Calculated properties

MnCo2Fe3 (P-3m1) by PBEsol => volume 11 Å³/atom